Computed values

HSE06 run on Nb-Ag-Ni compound NbAgNi4 (F-43m, No. 216) finished: V/N = 12.4 A^3/atom